Simulation summary

Q: What does derived from AMSET without the carriers' screening of phonons (r2SCAN's bands fitted to HSE06's, with spin-orbit coupling), and from the phonons' Boltzmann equation (r2SCAN+rVV10) give for CdMgP₄Sn₂ [I4̄] (temperature: 300)?
A: The peak figure of merit with electrons at 600 K for the lattice scaled from 300 K is 0.070.

Task: estimate the derived from AMSET without the carriers' screening of phonons (r2SCAN's bands fitted to HSE06's, with spin-orbit coupling), and from the phonons' Boltzmann equation (r2SCAN) result for LaBO3 [Pnma].
Answer: peak figure of merit with electrons at 600 K for the lattice scaled from 300 K 0.0487

Q: What does derived from AMSET without the carriers' screening of phonons (r2SCAN's bands fitted to HSE06's, with spin-orbit coupling), and from the phonons' Boltzmann equation (r2SCAN+rVV10) give for Bi₂CaSe₄ [R3̄m]?
A: The peak figure of merit with electrons at 600 K for the lattice scaled from 300 K is 0.111.

Q: What does derived from AMSET without the carriers' screening of phonons (r2SCAN's bands fitted to HSE06's, with spin-orbit coupling), and from the phonons' Boltzmann equation (r2SCAN) give for Ag2CdSiS4 [Pmn21]?
A: The peak figure of merit with electrons at 600 K for the lattice scaled from 300 K is 0.411.

Q: What does derived from AMSET without the carriers' screening of phonons (r2SCAN's bands fitted to HSE06's, with spin-orbit coupling), and from the phonons' Boltzmann equation (r2SCAN+rVV10) give for zinc-blende ZnS [F-43m] (temperature: 600, bands: hse06, carriers: electrons, doping: 19)?
A: The peak figure of merit with electrons at 600 K for the lattice scaled from 300 K is 0.0137.

Q: What does derived from AMSET without the carriers' screening of phonons (r2SCAN's bands fitted to HSE06's, with spin-orbit coupling), and from the phonons' Boltzmann equation (r2SCAN) give for chalcopyrite lithium aluminum telluride?
A: The peak figure of merit with electrons at 600 K for the lattice scaled from 300 K is 0.239.